Relaxed structures from a DFT study of atomic H adsorbed on Si-terminated MnP-type RhSi(011) (axes b < a < c) precovered with 4.4 CH2CHCH2 per nm²

They can include metastable forms and reference structures, such as a clean host or a free molecule. Learned potentials proposed many of the starting structures, and made any amorphous part.

A slab (C21H36Rh48Si48), relaxed in rev-vdW-DF2 with the first 48 atoms held:
153
Lattice="13.2151 0 0 -5.5688 11.9845 0 0 0 25" pbc="T T F"
Si 12.645 1.027 6
Si 5.431 1.414 6
Si 7.949 4.023 6
Si 0.735 4.41 6
Si 3.253 7.019 6
Si 9.255 7.406 6
Si -1.443 10.016 6
Si 4.559 10.403 6
Rh 10.353 0.718 6.726
Rh 1.421 2.201 6.726
Rh 5.657 3.714 6.726
Rh 9.94 5.197 6.726
Rh 0.961 6.71 6.726
Rh 5.244 8.194 6.726
Rh -3.735 9.707 6.726
Rh 0.548 11.19 6.726
Rh 3.475 0.243 6.992
Rh 7.711 1.756 6.992
Rh -1.221 3.239 6.992
Rh 3.015 4.752 6.992
Rh 7.298 6.235 6.992
Rh -1.681 7.748 6.992
Rh 2.602 9.231 6.992
Rh 6.838 10.744 6.992
Si 3.701 2.543 7.718
Si 9.702 2.93 7.718
Si -0.995 5.539 7.718
Si 5.006 5.926 7.718
Si 7.524 8.535 7.718
Si 0.31 8.922 7.718
Si 2.828 11.531 7.718
Si -4.386 11.918 7.718
Si 0.161 2.173 8.795
Si 6.162 2.559 8.795
Si 8.68 5.169 8.795
Si 1.466 5.556 8.795
Si 3.984 8.165 8.795
Si -3.23 8.552 8.795
Si -0.712 11.161 8.795
Si 5.289 11.548 8.795
Rh 6.848 0.35 9.521
Rh 11.084 1.863 9.521
Rh 2.152 3.346 9.521
Rh 6.388 4.859 9.521
Rh -2.544 6.343 9.521
Rh 1.692 7.856 9.521
Rh 5.975 9.339 9.521
Rh -3.004 10.852 9.521
Rh 4.246 1.407 9.741
Rh -0.452 4.402 9.734
Rh 3.742 5.936 9.693
Rh -0.955 8.903 9.746
Rh 3.361 10.378 9.703
Rh 7.563 11.924 9.705
Rh 8.451 2.954 9.755
Rh 8.039 7.378 9.754
Si 4.406 3.73 10.438
Si 9.107 0.727 10.463
Si 1.928 1.087 10.479
Si 10.481 4.071 10.483
Si -0.234 6.684 10.53
Si 5.759 7.069 10.495
Si 8.235 9.713 10.464
Si 1.073 10.06 10.456
Si 9.451 6.379 11.622
Si 5.646 0.375 11.723
Si 11.618 0.82 11.708
Si 0.911 3.42 11.715
Si 6.898 3.762 11.683
Si 2.221 6.79 11.673
Si 4.77 9.395 11.68
Si -2.487 9.796 11.703
Rh 2.984 4.546 12.124
Rh 3.287 0.146 12.173
Rh 7.687 1.532 12.204
Rh -1.425 3.168 12.22
Rh 2.433 9.15 12.172
Rh 6.838 10.582 12.167
Rh -1.77 7.567 12.283
Rh 0.666 1.139 12.443
Rh 4.949 2.53 12.411
Rh 7.167 6.1 12.389
Rh 4.501 7.11 12.42
Rh 8.783 8.579 12.415
Rh -0.219 10.108 12.394
Rh 4.107 11.565 12.386
Rh 9.109 4.094 12.475
Rh 0.293 5.578 12.62
Si 2.675 2.301 13.22
Si 5.121 4.906 13.22
Si 0.532 8.007 13.245
Si 9.9 1.881 13.301
Si -2.006 5.295 13.257
Si 6.46 8.383 13.254
Si -4.2 10.915 13.282
Si 1.834 11.262 13.288
H -2.13 7.84 13.805
C 8.016 6.083 14.434
C 8.927 4.95 14.517
H 2.311 5.889 14.534
H 8.525 7.041 14.617
C 4.765 2.824 14.705
H 5.493 2.008 14.772
H 0.832 3.919 14.824
C 1.25 6.04 14.763
H 12.086 0.395 14.94
H 8.465 4.022 14.892
C 0.436 4.931 14.905
C 3.356 2.456 15.03
C 5.253 4.184 15.016
C 10.345 5.214 14.963
H 7.104 5.998 15.034
H 3.912 8.576 15.04
C 0.825 7.445 15.062
C 6.103 8.71 15.131
C 10.245 1.567 15.189
H 6.111 9.814 15.198
C -3.964 10.848 15.204
C 1.769 11.134 15.221
H 6.307 4.182 15.334
H -1.841 10.275 15.252
H -0.508 5.03 15.439
H 9.62 0.698 15.452
C 11.675 1.264 15.472
H 3.3 1.463 15.504
H 10.749 4.34 15.496
H 1.185 10.232 15.466
H 2.822 10.917 15.489
H -3.797 11.902 15.488
H 2.836 3.207 15.643
H -2.769 6.114 15.593
H -0.12 7.481 15.625
H 1.598 8.025 15.585
C 4.785 8.174 15.572
H 4.638 4.744 15.734
C -2.827 9.999 15.65
H 8.305 10.521 15.665
H 9.89 2.422 15.79
H 6.927 8.333 15.758
H 7.375 1.261 15.855
C 6.83 0.318 15.988
C -0.736 1.953 16.291
H 0.306 1.663 16.441
C 4.595 7.261 16.533
C -2.927 8.937 16.459
H -2.05 8.353 16.746
C 5.772 0.293 16.809
H 3.596 6.91 16.8
H -1.092 2.821 16.854
H -3.887 8.626 16.882
H -0.366 11.36 16.981
H 5.433 6.843 17.099
H 5.443 1.187 17.341

A slab (C21H36Rh48Si48), relaxed in rev-vdW-DF2 with the first 48 atoms held:
153
Lattice="13.2151 0 0 -5.5688 11.9845 0 0 0 25" pbc="T T F"
Si 12.645 1.027 6
Si 5.431 1.414 6
Si 7.949 4.023 6
Si 0.735 4.41 6
Si 3.253 7.019 6
Si 9.255 7.406 6
Si -1.443 10.016 6
Si 4.559 10.403 6
Rh 10.353 0.718 6.726
Rh 1.421 2.201 6.726
Rh 5.657 3.714 6.726
Rh 9.94 5.197 6.726
Rh 0.961 6.71 6.726
Rh 5.244 8.194 6.726
Rh -3.735 9.707 6.726
Rh 0.548 11.19 6.726
Rh 3.475 0.243 6.992
Rh 7.711 1.756 6.992
Rh -1.221 3.239 6.992
Rh 3.015 4.752 6.992
Rh 7.298 6.235 6.992
Rh -1.681 7.748 6.992
Rh 2.602 9.231 6.992
Rh 6.838 10.744 6.992
Si 3.701 2.543 7.718
Si 9.702 2.93 7.718
Si -0.995 5.539 7.718
Si 5.006 5.926 7.718
Si 7.524 8.535 7.718
Si 0.31 8.922 7.718
Si 2.828 11.531 7.718
Si -4.386 11.918 7.718
Si 0.161 2.173 8.795
Si 6.162 2.559 8.795
Si 8.68 5.169 8.795
Si 1.466 5.556 8.795
Si 3.984 8.165 8.795
Si -3.23 8.552 8.795
Si -0.712 11.161 8.795
Si 5.289 11.548 8.795
Rh 6.848 0.35 9.521
Rh 11.084 1.863 9.521
Rh 2.152 3.346 9.521
Rh 6.388 4.859 9.521
Rh -2.544 6.343 9.521
Rh 1.692 7.856 9.521
Rh 5.975 9.339 9.521
Rh -3.004 10.852 9.521
Rh 4.249 1.417 9.745
Rh 8.436 2.938 9.69
Rh 3.746 5.921 9.731
Rh 8.057 7.385 9.709
Rh -0.962 8.924 9.698
Rh -0.476 4.377 9.75
Rh 3.36 10.389 9.75
Rh 7.581 11.945 9.759
Si 9.104 0.732 10.433
Si 1.969 1.075 10.497
Si 4.441 3.704 10.545
Si 10.457 4.071 10.495
Si -0.287 6.715 10.454
Si 5.769 7.063 10.469
Si 8.234 9.718 10.47
Si 1.035 10.088 10.461
Si 0.967 3.393 11.647
Si 5.614 0.418 11.712
Si 11.602 0.768 11.684
Si 6.919 3.791 11.677
Si 9.461 6.394 11.681
Si 2.233 6.736 11.682
Si 4.81 9.358 11.693
Si -2.46 9.815 11.708
Rh 7.692 1.544 12.123
Rh 3.282 0.172 12.236
Rh 3.015 4.552 12.24
Rh 7.125 6.15 12.183
Rh -1.685 7.588 12.157
Rh 2.459 9.055 12.199
Rh 6.828 10.53 12.221
Rh -1.343 3.102 12.387
Rh 9.2 4.108 12.421
Rh 0.265 5.576 12.399
Rh 4.494 7.119 12.425
Rh 8.814 8.569 12.387
Rh -0.184 10.109 12.44
Rh 4.084 11.506 12.399
Rh 0.599 1.098 12.481
Rh 5.01 2.565 12.625
Si 9.825 1.902 13.218
Si -2.058 5.386 13.248
Si 1.808 11.288 13.202
Si 2.702 2.322 13.26
Si 5.221 5.001 13.277
Si 0.49 7.888 13.272
Si 6.554 8.27 13.298
Si -4.176 10.869 13.301
H 2.938 8.796 13.704
C -0.508 3.091 14.438
C 0.423 1.976 14.522
H 7.031 2.881 14.543
H -0.017 4.055 14.633
C 3.892 11.791 14.688
H 5.555 0.906 14.815
C 5.969 3.029 14.774
H 4.607 10.963 14.756
H -0.02 1.032 14.879
C 5.156 1.916 14.899
C 9.971 1.159 15.004
C 1.83 2.263 14.97
H 11.791 2.983 15.029
H 8.609 5.567 15.038
H -2.079 9.276 14.962
C 2.477 11.447 15.012
C 5.543 4.427 15.09
C -2.415 5.712 15.126
H -2.415 6.814 15.194
H 2.759 6.937 15.194
C 0.733 7.801 15.188
C 6.491 8.134 15.231
C -3.834 10.576 15.193
H 11.029 1.14 15.305
H 4.21 2.008 15.43
H 2.243 1.409 15.528
H 5.951 7.202 15.461
H 7.551 7.969 15.51
H 1.032 8.825 15.475
H -4.51 9.757 15.485
C -2.421 10.193 15.462
H 2.404 10.461 15.499
H 7.535 0.23 15.613
H 1.922 3.182 15.569
H 6.319 5.007 15.608
C 9.486 5.166 15.565
C 1.757 6.814 15.628
H 9.374 1.718 15.739
H 4.603 4.456 15.664
H -0.243 7.594 15.657
H -1.589 5.338 15.751
H -4.123 11.468 15.774
H 6.438 10.229 15.917
C 5.911 9.269 15.995
C -1.553 10.868 16.225
H -0.528 10.519 16.366
C 9.303 4.246 16.522
C 1.548 5.809 16.488
H -1.839 11.784 16.75
H 8.307 3.887 16.789
H 2.352 5.128 16.771
C 4.808 9.195 16.751
H 4.255 8.259 16.867
H 0.575 5.648 16.96
H 10.145 3.83 17.083
H 4.424 10.066 17.285

A slab (C21H36Rh48Si48), relaxed in rev-vdW-DF2 with the first 48 atoms held:
153
Lattice="13.2151 0 0 -5.5688 11.9845 0 0 0 25" pbc="T T F"
Si 12.645 1.027 6
Si 5.431 1.414 6
Si 7.949 4.023 6
Si 0.735 4.41 6
Si 3.253 7.019 6
Si 9.255 7.406 6
Si -1.443 10.016 6
Si 4.559 10.403 6
Rh 10.353 0.718 6.726
Rh 1.421 2.201 6.726
Rh 5.657 3.714 6.726
Rh 9.94 5.197 6.726
Rh 0.961 6.71 6.726
Rh 5.244 8.194 6.726
Rh -3.735 9.707 6.726
Rh 0.548 11.19 6.726
Rh 3.475 0.243 6.992
Rh 7.711 1.756 6.992
Rh -1.221 3.239 6.992
Rh 3.015 4.752 6.992
Rh 7.298 6.235 6.992
Rh -1.681 7.748 6.992
Rh 2.602 9.231 6.992
Rh 6.838 10.744 6.992
Si 3.701 2.543 7.718
Si 9.702 2.93 7.718
Si -0.995 5.539 7.718
Si 5.006 5.926 7.718
Si 7.524 8.535 7.718
Si 0.31 8.922 7.718
Si 2.828 11.531 7.718
Si -4.386 11.918 7.718
Si 0.161 2.173 8.795
Si 6.162 2.559 8.795
Si 8.68 5.169 8.795
Si 1.466 5.556 8.795
Si 3.984 8.165 8.795
Si -3.23 8.552 8.795
Si -0.712 11.161 8.795
Si 5.289 11.548 8.795
Rh 6.848 0.35 9.521
Rh 11.084 1.863 9.521
Rh 2.152 3.346 9.521
Rh 6.388 4.859 9.521
Rh -2.544 6.343 9.521
Rh 1.692 7.856 9.521
Rh 5.975 9.339 9.521
Rh -3.004 10.852 9.521
Rh 4.247 1.406 9.739
Rh 3.74 5.934 9.693
Rh 8.042 7.372 9.746
Rh -0.955 8.921 9.725
Rh 3.363 10.394 9.723
Rh 7.564 11.916 9.718
Rh 8.457 2.957 9.762
Rh -0.446 4.417 9.756
Si 4.411 3.729 10.437
Si 8.252 9.706 10.448
Si 9.114 0.729 10.47
Si 1.93 1.085 10.472
Si 10.492 4.071 10.512
Si -0.263 6.71 10.547
Si 5.765 7.06 10.491
Si 1.071 10.063 10.465
Si 9.482 6.399 11.647
Si 4.735 9.368 11.642
Si 5.651 0.365 11.721
Si 11.617 0.868 11.662
Si 0.917 3.421 11.718
Si 6.91 3.75 11.683
Si 2.221 6.784 11.676
Si -2.477 9.775 11.73
Rh 2.996 4.538 12.126
Rh 3.28 0.138 12.162
Rh 7.71 1.513 12.21
Rh -1.695 7.566 12.241
Rh 2.423 9.145 12.182
Rh 6.758 10.598 12.181
Rh -1.416 3.183 12.272
Rh 0.664 1.138 12.436
Rh 4.96 2.517 12.408
Rh 7.174 6.093 12.378
Rh 4.505 7.104 12.418
Rh 8.757 8.582 12.399
Rh -0.213 10.109 12.409
Rh 4.135 11.557 12.441
Rh 9.115 4.1 12.487
Rh 0.308 5.567 12.621
Si 2.684 2.289 13.216
Si 5.132 4.897 13.216
Si 9.907 1.9 13.32
Si -2 5.339 13.264
Si 0.52 8.001 13.275
Si 6.452 8.361 13.256
Si -4.218 10.903 13.259
Si 1.838 11.258 13.304
H 5.671 11.091 13.428
C 8.013 6.087 14.43
C 8.944 4.973 14.524
H 2.337 5.888 14.534
H 8.505 7.052 14.618
C 4.779 2.804 14.692
H 5.506 1.989 14.767
H 0.87 3.909 14.804
C 1.275 6.032 14.765
H 8.499 4.034 14.891
C 0.465 4.916 14.89
H 12.176 0.567 14.957
C 3.369 2.437 15.023
C 5.269 4.165 15.007
C 10.349 5.267 14.977
H 7.099 5.985 15.024
C 0.847 7.429 15.085
H 3.916 8.568 15.05
C 6.111 8.655 15.145
C 10.258 1.613 15.211
H 6.151 9.752 15.248
H -1.852 10.303 15.204
C -3.986 10.842 15.178
C 1.779 11.135 15.238
H 6.323 4.16 15.324
H -0.479 5.001 15.424
H 9.677 0.715 15.477
H 3.315 1.444 15.497
C 11.701 1.389 15.509
H 10.769 4.412 15.527
H 1.193 10.235 15.486
H 2.833 10.916 15.501
H -3.835 11.896 15.475
H 2.855 3.188 15.641
H -2.78 6.184 15.582
H 1.623 8.011 15.6
C 4.781 8.142 15.578
C -2.832 10.003 15.601
H 8.292 10.493 15.64
H 4.655 4.721 15.73
H -0.091 7.453 15.661
H 9.856 2.452 15.806
H 6.923 8.233 15.759
H 7.4 1.261 15.87
C 6.847 0.322 16.002
C -0.772 2.086 16.378
C -2.911 8.921 16.386
H 0.283 1.853 16.537
C 4.573 7.226 16.534
H -2.022 8.346 16.653
C 5.787 0.306 16.821
H 3.568 6.894 16.801
H -3.863 8.587 16.808
H -1.192 2.902 16.972
H -0.359 11.378 16.992
H 5.404 6.789 17.095
H 5.464 1.203 17.353

A slab (C21H36Rh48Si48), relaxed in rev-vdW-DF2 with the first 48 atoms held:
153
Lattice="13.2151 0 0 -5.5688 11.9845 0 0 0 25" pbc="T T F"
Si 12.645 1.027 6
Si 5.431 1.414 6
Si 7.949 4.023 6
Si 0.735 4.41 6
Si 3.253 7.019 6
Si 9.255 7.406 6
Si -1.443 10.016 6
Si 4.559 10.403 6
Rh 10.353 0.718 6.726
Rh 1.421 2.201 6.726
Rh 5.657 3.714 6.726
Rh 9.94 5.197 6.726
Rh 0.961 6.71 6.726
Rh 5.244 8.194 6.726
Rh -3.735 9.707 6.726
Rh 0.548 11.19 6.726
Rh 3.475 0.243 6.992
Rh 7.711 1.756 6.992
Rh -1.221 3.239 6.992
Rh 3.015 4.752 6.992
Rh 7.298 6.235 6.992
Rh -1.681 7.748 6.992
Rh 2.602 9.231 6.992
Rh 6.838 10.744 6.992
Si 3.701 2.543 7.718
Si 9.702 2.93 7.718
Si -0.995 5.539 7.718
Si 5.006 5.926 7.718
Si 7.524 8.535 7.718
Si 0.31 8.922 7.718
Si 2.828 11.531 7.718
Si -4.386 11.918 7.718
Si 0.161 2.173 8.795
Si 6.162 2.559 8.795
Si 8.68 5.169 8.795
Si 1.466 5.556 8.795
Si 3.984 8.165 8.795
Si -3.23 8.552 8.795
Si -0.712 11.161 8.795
Si 5.289 11.548 8.795
Rh 6.848 0.35 9.521
Rh 11.084 1.863 9.521
Rh 2.152 3.346 9.521
Rh 6.388 4.859 9.521
Rh -2.544 6.343 9.521
Rh 1.692 7.856 9.521
Rh 5.975 9.339 9.521
Rh -3.004 10.852 9.521
Rh 4.245 1.406 9.739
Rh 3.74 5.934 9.693
Rh 8.042 7.372 9.743
Rh -0.955 8.919 9.726
Rh 3.365 10.395 9.724
Rh 7.565 11.916 9.72
Rh 8.457 2.955 9.761
Rh -0.446 4.417 9.754
Si 4.409 3.728 10.437
Si 8.251 9.707 10.446
Si 9.117 0.728 10.47
Si 1.923 1.087 10.483
Si 10.492 4.072 10.505
Si -0.261 6.706 10.55
Si 5.764 7.061 10.489
Si 1.073 10.063 10.463
Si 9.483 6.4 11.643
Si 4.74 9.373 11.645
Si 5.65 0.364 11.72
Si 11.625 0.868 11.667
Si 0.916 3.416 11.722
Si 6.908 3.751 11.681
Si 2.221 6.783 11.676
Si -2.473 9.773 11.719
Rh 2.995 4.537 12.126
Rh 3.284 0.137 12.163
Rh 7.708 1.515 12.205
Rh -1.693 7.564 12.241
Rh 2.426 9.146 12.18
Rh 6.763 10.6 12.19
Rh -1.42 3.183 12.266
Rh 4.96 2.517 12.408
Rh 7.17 6.096 12.371
Rh 4.504 7.106 12.417
Rh 8.758 8.579 12.392
Rh -0.212 10.108 12.408
Rh 4.139 11.56 12.446
Rh 0.668 1.133 12.46
Rh 9.112 4.106 12.477
Rh 0.309 5.567 12.63
Si 2.687 2.29 13.222
Si 5.13 4.9 13.213
Si 9.896 1.899 13.306
Si -2.003 5.337 13.264
Si 0.523 8.002 13.273
Si 6.453 8.364 13.253
Si -4.198 10.888 13.264
Si 1.84 11.258 13.302
H 5.694 11.128 13.437
C 8 6.104 14.42
C 8.932 4.991 14.509
H 2.343 5.897 14.535
H 8.493 7.068 14.612
C 4.787 2.81 14.693
H 5.518 1.998 14.77
H 0.894 3.922 14.825
C 1.282 6.042 14.77
H 8.484 4.051 14.869
C 0.475 4.926 14.905
C 3.38 2.438 15.026
C 5.271 4.174 15.005
C 10.333 5.289 14.973
H 7.088 6 15.016
C 0.854 7.439 15.085
H 3.927 8.597 15.06
C 6.124 8.662 15.143
H -1.791 10.037 15.089
C 10.206 1.699 15.212
H 6.175 9.76 15.233
C -3.873 10.754 15.165
C 1.797 11.133 15.235
H -1.099 2.784 15.298
H 6.324 4.175 15.325
H -0.466 5.016 15.446
H 9.807 0.728 15.542
H 3.33 1.443 15.497
H -2.804 6.223 15.55
C -2.77 9.831 15.545
H 1.247 10.211 15.482
H 2.86 10.958 15.493
H -3.626 11.785 15.471
C 11.643 1.834 15.563
H 10.735 4.454 15.565
H 1.631 8.023 15.596
C 4.791 8.163 15.584
H 9.607 2.488 15.705
H 2.866 3.184 15.651
H 4.654 4.729 15.727
H -0.083 7.465 15.665
H -4.814 10.471 15.663
H 6.935 8.237 15.755
H 7.36 1.248 15.903
C 6.82 0.298 16.003
C 12.399 0.885 16.129
H 0.237 1.06 16.351
C -2.89 8.796 16.387
H 6.416 11.897 16.407
C 4.579 7.248 16.54
H -2.036 8.166 16.642
C 5.737 0.247 16.789
H 3.572 6.925 16.811
H -3.841 8.559 16.872
H -0.396 11.305 16.926
H 5.409 6.803 17.096
H 5.381 1.128 17.326

A slab (C21H36Rh48Si48), relaxed in rev-vdW-DF2 with the first 48 atoms held:
153
Lattice="13.2151 0 0 -5.5688 11.9845 0 0 0 25" pbc="T T F"
Si 12.645 1.027 6
Si 5.431 1.414 6
Si 7.949 4.023 6
Si 0.735 4.41 6
Si 3.253 7.019 6
Si 9.255 7.406 6
Si -1.443 10.016 6
Si 4.559 10.403 6
Rh 10.353 0.718 6.726
Rh 1.421 2.201 6.726
Rh 5.657 3.714 6.726
Rh 9.94 5.197 6.726
Rh 0.961 6.71 6.726
Rh 5.244 8.194 6.726
Rh -3.735 9.707 6.726
Rh 0.548 11.19 6.726
Rh 3.475 0.243 6.992
Rh 7.711 1.756 6.992
Rh -1.221 3.239 6.992
Rh 3.015 4.752 6.992
Rh 7.298 6.235 6.992
Rh -1.681 7.748 6.992
Rh 2.602 9.231 6.992
Rh 6.838 10.744 6.992
Si 3.701 2.543 7.718
Si 9.702 2.93 7.718
Si -0.995 5.539 7.718
Si 5.006 5.926 7.718
Si 7.524 8.535 7.718
Si 0.31 8.922 7.718
Si 2.828 11.531 7.718
Si -4.386 11.918 7.718
Si 0.161 2.173 8.795
Si 6.162 2.559 8.795
Si 8.68 5.169 8.795
Si 1.466 5.556 8.795
Si 3.984 8.165 8.795
Si -3.23 8.552 8.795
Si -0.712 11.161 8.795
Si 5.289 11.548 8.795
Rh 6.848 0.35 9.521
Rh 11.084 1.863 9.521
Rh 2.152 3.346 9.521
Rh 6.388 4.859 9.521
Rh -2.544 6.343 9.521
Rh 1.692 7.856 9.521
Rh 5.975 9.339 9.521
Rh -3.004 10.852 9.521
Rh 4.25 1.419 9.745
Rh 8.436 2.939 9.692
Rh -0.476 4.377 9.75
Rh 3.751 5.928 9.742
Rh 8.056 7.386 9.711
Rh -0.96 8.925 9.7
Rh 3.362 10.391 9.748
Rh 7.581 11.945 9.76
Si 9.103 0.734 10.436
Si 1.97 1.075 10.498
Si 4.44 3.705 10.547
Si 10.457 4.072 10.497
Si -0.289 6.715 10.456
Si 5.765 7.068 10.475
Si 8.235 9.719 10.471
Si 1.037 10.088 10.468
Si 0.969 3.396 11.647
Si 5.618 0.415 11.72
Si 11.605 0.771 11.685
Si 6.917 3.792 11.679
Si 9.455 6.395 11.681
Si 2.228 6.733 11.67
Si 4.816 9.369 11.674
Si -2.456 9.816 11.71
Rh 7.694 1.542 12.13
Rh 3.284 0.173 12.236
Rh 3.017 4.556 12.248
Rh 7.109 6.159 12.185
Rh -1.685 7.587 12.16
Rh 2.46 9.055 12.177
Rh 6.833 10.531 12.227
Rh -1.343 3.105 12.388
Rh 9.197 4.111 12.422
Rh 0.265 5.577 12.402
Rh 8.817 8.57 12.387
Rh -0.182 10.106 12.447
Rh 4.089 11.506 12.399
Rh 0.602 1.102 12.483
Rh 4.476 7.144 12.47
Rh 5.012 2.567 12.626
Si 9.827 1.903 13.218
Si -2.06 5.388 13.249
Si 1.823 11.264 13.207
Si 2.704 2.324 13.26
Si 5.218 5.011 13.287
Si 0.494 7.887 13.274
Si 6.562 8.279 13.31
Si -4.171 10.872 13.302
H 3.317 8.39 13.494
C -0.505 3.095 14.438
C 0.427 1.98 14.523
H 7.036 2.887 14.541
H -0.014 4.059 14.632
C 3.913 11.787 14.691
H 5.572 0.904 14.809
C 5.974 3.029 14.773
H 4.64 10.969 14.75
H -0.016 1.037 14.881
C 5.167 1.912 14.895
C 9.973 1.161 15.006
C 1.834 2.269 14.971
H 11.795 2.989 15.03
H 8.613 5.568 15.05
H -2.111 9.231 14.969
C 2.505 11.42 15.015
C 5.544 4.425 15.095
C -2.41 5.713 15.128
H -2.409 6.815 15.197
H 2.749 6.848 15.186
C 0.765 7.802 15.187
C 6.52 8.138 15.244
C -3.826 10.584 15.194
H 11.03 1.157 15.313
H 4.221 1.998 15.428
H 2.247 1.418 15.533
H 5.997 7.195 15.471
H 7.583 7.992 15.516
H 1.115 8.813 15.459
H -4.523 9.786 15.497
C -2.422 10.165 15.456
H 2.449 10.426 15.487
H 7.554 0.186 15.629
H 1.924 3.191 15.567
H 6.319 5.003 15.616
C 9.493 5.166 15.572
C 1.748 6.777 15.632
H 9.365 1.715 15.736
H 4.604 4.449 15.67
H -1.58 5.339 15.748
H -0.215 7.645 15.669
H -4.086 11.488 15.769
C 5.919 9.259 16.011
H 6.438 10.225 15.951
C -1.526 10.831 16.195
H -0.51 10.456 16.331
C 9.315 4.244 16.527
C 1.505 5.8 16.515
H -1.78 11.764 16.704
H 8.319 3.885 16.798
H 2.283 5.091 16.805
H 4.261 8.225 16.849
C 4.807 9.167 16.751
H 0.531 5.691 17.001
H 10.159 3.827 17.084
H 4.408 10.028 17.29

A slab (C21H35Rh48Si48), relaxed in rev-vdW-DF2 with the first 48 atoms held:
152
Lattice="13.2151 0 0 -5.5688 11.9845 0 0 0 25" pbc="T T F"
Si 12.645 1.027 6
Si 5.431 1.414 6
Si 7.949 4.023 6
Si 0.735 4.41 6
Si 3.253 7.019 6
Si 9.255 7.406 6
Si -1.443 10.016 6
Si 4.559 10.403 6
Rh 10.353 0.718 6.726
Rh 1.421 2.201 6.726
Rh 5.657 3.714 6.726
Rh 9.94 5.197 6.726
Rh 0.961 6.71 6.726
Rh 5.244 8.194 6.726
Rh -3.735 9.707 6.726
Rh 0.548 11.19 6.726
Rh 3.475 0.243 6.992
Rh 7.711 1.756 6.992
Rh -1.221 3.239 6.992
Rh 3.015 4.752 6.992
Rh 7.298 6.235 6.992
Rh -1.681 7.748 6.992
Rh 2.602 9.231 6.992
Rh 6.838 10.744 6.992
Si 3.701 2.543 7.718
Si 9.702 2.93 7.718
Si -0.995 5.539 7.718
Si 5.006 5.926 7.718
Si 7.524 8.535 7.718
Si 0.31 8.922 7.718
Si 2.828 11.531 7.718
Si -4.386 11.918 7.718
Si 0.161 2.173 8.795
Si 6.162 2.559 8.795
Si 8.68 5.169 8.795
Si 1.466 5.556 8.795
Si 3.984 8.165 8.795
Si -3.23 8.552 8.795
Si -0.712 11.161 8.795
Si 5.289 11.548 8.795
Rh 6.848 0.35 9.521
Rh 11.084 1.863 9.521
Rh 2.152 3.346 9.521
Rh 6.388 4.859 9.521
Rh -2.544 6.343 9.521
Rh 1.692 7.856 9.521
Rh 5.975 9.339 9.521
Rh -3.004 10.852 9.521
Rh 4.25 1.419 9.747
Rh 8.438 2.941 9.694
Rh 3.741 5.923 9.727
Rh 8.06 7.385 9.707
Rh -0.957 8.931 9.705
Rh 3.375 10.396 9.739
Rh -0.473 4.38 9.751
Rh 7.581 11.946 9.757
Si 9.105 0.734 10.437
Si 1.967 1.077 10.499
Si 4.436 3.708 10.549
Si 10.462 4.072 10.495
Si -0.282 6.72 10.46
Si 5.771 7.065 10.463
Si 8.233 9.718 10.465
Si 1.057 10.076 10.474
Si 0.973 3.4 11.649
Si 5.615 0.423 11.717
Si 11.603 0.774 11.685
Si 6.921 3.796 11.678
Si 9.471 6.403 11.683
Si 2.229 6.78 11.726
Si 4.781 9.362 11.723
Si -2.466 9.821 11.709
Rh 7.694 1.548 12.128
Rh 3.277 0.181 12.24
Rh 3.014 4.568 12.248
Rh 7.134 6.154 12.177
Rh -1.678 7.596 12.165
Rh 2.417 9.131 12.161
Rh 6.823 10.527 12.209
Rh -1.339 3.11 12.388
Rh 9.204 4.116 12.42
Rh 0.266 5.58 12.401
Rh 4.491 7.116 12.407
Rh 8.809 8.574 12.387
Rh -0.199 10.126 12.443
Rh 4.087 11.517 12.409
Rh 0.598 1.104 12.486
Rh 5.011 2.573 12.627
Si 9.83 1.914 13.219
Si 1.814 11.282 13.219
Si 2.703 2.332 13.262
Si 5.228 5.011 13.274
Si -2.052 5.391 13.25
Si 0.504 7.911 13.274
Si 6.538 8.268 13.294
Si -4.181 10.873 13.303
C -0.502 3.103 14.438
C 0.424 1.983 14.524
H 7.039 2.886 14.538
H -0.005 4.065 14.627
C 3.909 11.807 14.696
H 5.557 0.917 14.819
C 5.979 3.038 14.771
H 4.638 10.993 14.768
H -0.024 1.043 14.886
C 5.162 1.929 14.902
H -2.015 9.363 14.948
C 9.966 1.184 15.01
C 1.832 2.267 14.973
H 11.799 3.004 15.033
H 8.62 5.585 15.041
C 2.501 11.438 15.025
C 5.56 4.439 15.084
C -2.404 5.723 15.128
H -2.399 6.826 15.193
H 2.867 7.181 15.179
C 0.765 7.828 15.19
C 6.487 8.141 15.228
C -3.831 10.575 15.192
H 11.02 1.181 15.328
H 4.218 2.026 15.435
H 2.246 1.409 15.524
H 5.917 7.23 15.472
H 7.544 7.94 15.493
H 0.972 8.872 15.486
H -4.471 9.723 15.473
C -2.404 10.248 15.468
H 2.449 10.445 15.501
H 7.552 0.204 15.642
H 1.926 3.183 15.577
H 6.341 5.019 15.595
C 9.496 5.183 15.571
C 1.882 6.935 15.598
H 9.352 1.74 15.733
H 4.624 4.473 15.664
H -0.183 7.525 15.665
H -1.578 5.349 15.754
H -4.162 11.446 15.783
H 6.503 10.248 15.877
C 5.961 9.301 15.995
C -1.58 10.936 16.268
C 1.766 5.867 16.399
H -0.542 10.629 16.414
C 9.31 4.267 16.53
H 2.63 5.253 16.658
H 8.312 3.913 16.797
H 0.808 5.585 16.845
C 4.891 9.264 16.798
H -1.915 11.82 16.817
H 4.323 8.342 16.954
H 10.15 3.85 17.093
H 4.548 10.152 17.332
